Calculated properties

Compound & Space group & Case & Functional & Result \\
\hline
Be2Y2SiO7 & P-421m & - & PBEsol & calculated widest band gap in the vicinity of the Fermi level 5.204 eV; calculated gap between the highest occupied and lowest unoccupied levels 5.204 eV \\
MgPt2Ga & P4/mmm & Ni substituting for Pt, 1 in 16 & PBEsol & substitutional energy 0.91 eV \\
orthorhombic Sc4Nb6Ge5As & Amm2 & distant dopant pair & r2SCAN+rVV10 & density of electronic states g(E) within roughly 0.4 eV on either side of the Fermi level 0.498 states/eV per atom; binding energy Eb of the defect pair (negative for attraction) 0.001 eV \\
Ni3Zn4 & P63/m & neutral C interstitial, 28-atom cell, Ni-rich & PBEsol & formation enthalpy 2.07 eV \\
Mg3Zn4O7 & C2/m & neutral Mg-on-Zn antisite (site 1 of 2), 42-atom cell & PBEsol & calculated widest band gap in the vicinity of the Fermi level 2.270 eV; calculated gap between the highest occupied and lowest unoccupied levels 2.270 eV \\
trigonal Ni-Cu compound Ni5Cu7 & P3m1 & Pd substituting for Cu (Pd_Cu) (site 1 of 7), 4.76% Pd doping & PBEsol & density of electronic states g(E) within roughly 0.4 eV on either side of the Fermi level 0.960 states/eV per atom; maximum atom-resolved spin moment 0.591 Bohr magnetons \\
monoclinic tantalum molybdenum carbide (TaMo2C2) & C2/m & - & r2SCAN & calculated band gap 0.00 eV \\
orthorhombic CoAl2TeO8 & Cmmm & (010)-oriented surface, d_slab = 9.5 Å & HSE06 & maximum atom-resolved spin moment 1.059 Bohr magnetons \\